Calculated properties

Task: estimate the r2SCAN+rVV10 result for PtTe4 (C2/m).
Answer: net spin moment 0.00 Bohr magnetons per atom

Task: estimate the r²SCAN result for Zr3GeO8 (I-42m, no. 121).
Answer: net spin moment 0.00 Bohr magnetons per atom

Q: What does r2SCAN+U give for nickel metasilicate (NiSiO3) (C2/c, no. 15)?
A: The net spin moment is 0.00 Bohr magnetons per atom.

Task: estimate the PBE0 result for beryllium dichloride (BeCl2) (Pa-3, no. 205).
Answer: net spin moment 0.00 Bohr magnetons per atom